crystal  symmetry  theory  remark  calculated minimum direct band gap [eV]
triclinic C24H28Nd2O26  P-1, No. 2  HSE06  4f levels left out  2.91